DFT results

| Compound | Case | Theory | Remark | Result |
|---|---|---|---|---|
| Cl-terminated Si(001)-(2×1) stepped surface whose SB step edges are rebonded | reaction GeH4(g) + Cl* → H* + GeH3Cl(g) (exchange with a surface group; the two bonds swap partners) at a surface Si atom that is rebonded to a step, slab model with a 4.73 nm² lateral cell | rev-vdW-DF2//r2SCAN+rVV10 | not checked against measurements | adsorption energy prior to reaction, negative for binding -0.23 eV; energy of reaction between isolated reactants and isolated products 0.25 eV; reaction energy excluding product desorption (separated reactants to adsorbed products) 0.12 eV; desorption energy of the volatile product 0.12 eV |
| α-cristobalite SiO2 cut along the (101) plane and hydroxylated to 4.9 Q³ Si–OH groups per nm² | etch step (*O)3ZrF + H2O(g) → (*O)2ZrF(OH)···*OH (H2O adding across the Zr-O back bond; Zr in place of the reacting Si atom), simulation box with 1.63 nm² in-plane area | RPBE//r2SCAN+rVV10 | not checked against measurements | pre-reaction adsorption energy (negative = favorable) -0.47 eV; ΔE (separated reactants → product) 0.22 eV; ΔE_r for the best of the sites examined (separated reactants to product) -0.17 eV |